{"compound": "amorphous SiO2 slab bearing 4.1 OH per square nanometer of surface", "system": "band of the C-C stretch of CH3 bonded to C (mixed with the N-C stretch of CH3 bonded to N; the higher in wavenumber of 2 such; one mode per cell) at the reacting site before the step O-H* + O-Hf(NEtMe)3* → (O)2Hf(NEtMe)2* + HNEtMe (earlier: Hf(NEtMe)4 binds at O-H and loses NEtMe as HNEtMe), cell covering 1.5 square nanometres", "method": "rev-vdW-DF2", "remark": "one small patch, and a learned potential made the glass", "mean length of the bonds involved in the stretch [Å]": 1.521}